ScMoO5 (scandium molybdenum oxide) (C2/c, monoclinic) by r²SCAN+U → crystallographic density Dx 3.24 g/cm3
δ-tungsten mononitride by r2SCAN → crystallographic density Dx 16.13 g/cm3, decomposition energy (negative if stable) 326 meV per atom, crystal binding energy relative to isolated atoms 6.53 eV/atom, total DOS at the Fermi energy 0.49 per eV per atom [experiment: density 15940 kg/m³ (hexagonal)]
chalcopyrite-type BeSiP2 by r2SCAN → crystallographic density Dx 2.46 g/cm3, decomposition energy (negative if stable) -153 meV per atom, crystal binding energy relative to isolated atoms 4.26 eV/atom
PbGd4Se3 (lead gadolinium selenide) (I4/mmm, tetragonal) by r²SCAN+rVV10 → crystallographic density Dx 8.48 g/cm3, decomposition energy (negative if stable) 3 meV per atom, crystal binding energy relative to isolated atoms 5.27 eV/atom, total DOS at the Fermi energy 0.38 per eV per atom
yttrium monoaluminate (Pnma, orthorhombic) by r2SCAN → crystallographic density Dx 5.35 g/cm3, decomposition energy (negative if stable) -1 meV per atom, crystal binding energy relative to isolated atoms 6.88 eV/atom [experiment: density 5.35 g/cm³ (orthorhombic, single crystal, undoped)]
KNb2Cl9 (potassium niobium chloride) (P6_3/mmc, hexagonal) by r²SCAN+rVV10 → crystallographic density Dx 2.52 g/cm3, decomposition energy (negative if stable) 49 meV per atom, crystal binding energy relative to isolated atoms 3.89 eV/atom
intermetallic Fe3Co (P4_2/mmc, tetragonal) by r2SCAN → crystallographic density Dx 8.19 g/cm3, decomposition energy (negative if stable) 1 meV per atom, crystal binding energy relative to isolated atoms 4.81 eV/atom, total DOS at the Fermi energy 0.31 per eV per atom
Al2W3N6 (aluminum tungsten nitride) (P6_322, hexagonal) by r2SCAN → crystallographic density Dx 10.73 g/cm3, crystal binding energy relative to isolated atoms 6.40 eV/atom
CuSb (copper antimonide) (P6_3/mmc, hexagonal) by r2SCAN → crystallographic density Dx 7.99 g/cm3, decomposition energy (negative if stable) 40 meV per atom, crystal binding energy relative to isolated atoms 3.18 eV/atom, total DOS at the Fermi energy 0.44 per eV per atom
CdAl6B10 (P-6m2) by r2SCAN → crystallographic density Dx 3.82 g/cm3, crystal binding energy relative to isolated atoms 4.97 eV/atom, total DOS at the Fermi energy 0.138 per eV per atom
In4TiZr3Si6Te2 (Amm2, orthorhombic) by r2SCAN → crystallographic density Dx 6.04 g/cm3, decomposition energy (negative if stable) 53 meV per atom, crystal binding energy relative to isolated atoms 4.53 eV/atom, total DOS at the Fermi energy 0.29 per eV per atom
Hf2Ti6WN9 (hafnium titanium tungsten nitride) (R3m, rhombohedral) by r2SCAN → crystallographic density Dx 8.73 g/cm3, decomposition energy (negative if stable) 105 meV per atom, crystal binding energy relative to isolated atoms 6.80 eV/atom, total DOS at the Fermi energy 0.45 per eV per atom
Zn7Cu4PdRh4Ge2 (P4/mmm, tetragonal) by r2SCAN → crystallographic density Dx 9.66 g/cm3, decomposition energy (negative if stable) 46 meV per atom
InNb6O11B2 (P-3m1, trigonal) by r2SCAN → crystallographic density Dx 5.34 g/cm3, decomposition energy (negative if stable) 177 meV per atom, crystal binding energy relative to isolated atoms 6.47 eV/atom, total DOS at the Fermi energy 0.39 per eV per atom
SrLa2O4 (strontium lanthanum oxide) (R-3m, rhombohedral) by r²SCAN+rVV10 → crystallographic density Dx 6.12 g/cm3, decomposition energy (negative if stable) 24 meV per atom, crystal binding energy relative to isolated atoms 6.63 eV/atom
Rb6BaBi4Hf4O18 (P2/m) by r2SCAN → crystallographic density Dx 6.75 g/cm3, decomposition energy (negative if stable) 47 meV per atom, crystal binding energy relative to isolated atoms 5.20 eV/atom